Calculated properties

HfKO$_{3}$ [C2/m] | r²SCAN (remark: doubtful) | conduction-band effective mass: 2.25 m_e
FeMn$_{2}$CrHf$_{2}$ [C2/m] | r²SCAN (remark: doubtful) | crystallographic density D$_{x}$: 10.46 g cm⁻³ | average nearest-neighbor distance ⟨d$_{NN}$⟩: 2.630 Å | a: 8.559 Å | unit-cell parameter b: 5.172 Å | unit-cell parameter c: 4.970 Å | lattice angle β of the conventional cell: 124.0 degrees